Simulation summary

optB88-vdW//rev-vdW-DF2 gives the reaction TiCpCl3* → Ti(cyclo[CCHCHCHCH])Cl3* + H* on Si-terminated C54-TiSi2(111) precovered with 13.9 H per nm² (slab area 1.36 × 10⁻¹⁴ cm² per cell) (remark: the same calculation in rev-vdW-DF2 missed its lab check on clean surfaces' barriers; the surface itself rearranges; the layer rearranges into a higher form than its reference, and a lower one may exist; may include a further rebuilding of the surface; no saddle was found on the path) an energy of the proposed path's top above the adsorbed reactant of 1.48 eV, an energy of the proposed path's top relative to the gas-phase reactant of 0.74 eV and an energy of the proposed path's top less that on the clean surface, both relative to the gas of 0.41 eV.
r²SCAN+rVV10//rev-vdW-DF2 predicts that the reaction Ir(MeCp)(cod)* → Ir(cod)* + (MeCp)* on Ir(211) precovered with 7.7 CO per nm² (1.82 nm² cell, cod: 1,5-cyclooctadiene) (remark: the same calculation in rev-vdW-DF2 missed its lab check on clean surfaces' barriers; no saddle, and the path may rise further) has an energy of the proposed path's top above the adsorbed reactant of 0.63 eV and an energy of the proposed path's top relative to the gas-phase reactant of -1.23 eV.
RPBE//rev-vdW-DF2 predicts that the reaction Co(CO)3(NO)* → Co(CO)2(NO)* + CO* on the Co/Si termination of CoSi(100) precovered by H at 12.8 per nm² (slab area 1.17 × 10⁻¹⁴ cm² per cell) (remark: the layer rearranges into a higher form than its reference, and a lower one may exist; an adsorbed state may be short-lived; it may split as it lands; the barrier may be far too high, as the top wasn't joined to the reactant; no saddle, as the path falls straight to the products; the reactant is unbound in this method, so this means little) has an energy of the proposed path's top above the adsorbed reactant of 0.23 eV.